crystal; space group; system; theory; remark; result
Co4Mn3Si; I4/mmm, no. 139; -; r2SCAN; -; "calculated density 7.97 g/cm³; decomposition energy ΔEd (compound minus competing phases) 39 meV/atom; atomization energy per atom 4.44 eV per atom; density of states at the Fermi energy 0.54 per eV per atom"
Al4ZnNb10; P42/mnm, no. 136; (210) facet; r2SCAN; -; surface energy 2.42 J/m2
WBiBaKO6; R3, no. 146; -; r2SCAN; -; "calculated density 7.22 g/cm³; decomposition energy ΔEd (compound minus competing phases) 52 meV/atom; atomization energy per atom 5.30 eV per atom"
LiLu2BiO6; P21/c; -; r2SCAN; -; ΔEf -2.57 eV per atom
Ag2BaGeS4; P3121, no. 152; (10-10) facet; r²SCAN+rVV10; -; surface energy 0.58 J/m2
OsCdNa2N4; I-42m, no. 121; -; r2SCAN; -; bulk elastic modulus 70 GPa
ZnPt2Ti; P4/mmm, no. 123; (101) facet; r2SCAN; -; work function Φ 3.94 eV
Ta2ZrSc2C4; R-3m, no. 166; -; r2SCAN; -; "modulus of rigidity (G) 111 GPa; tensile modulus 276 GPa"
Cu2B2O5; P-1, no. 2; -; r²SCAN+U+rVV10; -; "calculated density 4.29 g/cm³; decomposition energy ΔEd (compound minus competing phases) 87 meV/atom"
LaCu4P2; R-3m; -; LDA; -; ΔEf -0.56 eV per atom
AlInPd4; P21/m, no. 11; -; r²SCAN+rVV10; -; "calculated density 10.28 g/cm³; decomposition energy ΔEd (compound minus competing phases) 15 meV/atom; atomization energy per atom 4.72 eV per atom; density of states at the Fermi energy 0.39 per eV per atom"
AlPt4Mn3; I4/mmm, no. 139; -; r2SCAN; -; bulk elastic modulus 186 GPa
Mg3HfO8B2; P21/c, no. 14; (100) facet; r²SCAN+rVV10; -; surface energy 1.21 J/m2
AuZn2Na3O3; P-62m, no. 189; -; r²SCAN+rVV10; -; "calculated density 4.50 g/cm³; decomposition energy ΔEd (compound minus competing phases) 556 meV/atom; atomization energy per atom 2.91 eV per atom"
Sn2NaSb2; C2/m, no. 12; -; r2SCAN; -; "calculated density 5.38 g/cm³; decomposition energy ΔEd (compound minus competing phases) 10 meV/atom; atomization energy per atom 2.74 eV per atom; density of states at the Fermi energy 0.28 per eV per atom"
AlZn2AgTe4; P-42m, no. 111; -; r²SCAN+rVV10; -; net spin moment 0.00 μ_B/atom
MnCr2C2; Cmcm, no. 63; -; r2SCAN; -; "largest atom-resolved magnetic moment 2.02 μB; magnetization 0.00 T; modulus of the electron spin polarization P(EF) 0.00 %; min(E_non-FM) − EFM -42 meV per magnetic atom"
CdLi3AsSe; R-3m, no. 166; -; r²SCAN+rVV10; -; "calculated density 4.13 g/cm³; decomposition energy ΔEd (compound minus competing phases) 27 meV/atom; atomization energy per atom 2.96 eV per atom"
RuNiY2; Fm-3m, no. 225; (110) facet; r2SCAN; on (110), C next to Ru and Y, H to Ni, Ru and Y; r2SCAN dissociative adsorption energy of CH4 (adjacent fragments) -1.08 eV
MnNi27O28; C2/m, no. 12; -; r²SCANh; -; ΔEf -1.50 eV per atom
TiCd14Te16; P-42m, no. 111; (110) facet; r²SCAN+rVV10; may be polar; surface energy 0.42 J/m2
Pt2SeS; P-4m2, no. 115; -; HSE06; -; net spin moment 0.00 μ_B/atom
Au2Os2Hf3; R3, no. 146; -; r2SCAN; -; "calculated density 17.45 g/cm³; decomposition energy ΔEd (compound minus competing phases) 217 meV/atom; atomization energy per atom 6.52 eV per atom; density of states at the Fermi energy 0.50 per eV per atom"
In4Rh2Hf5; Pbam, no. 55; -; r2SCAN; -; ΔEf -0.56 eV per atom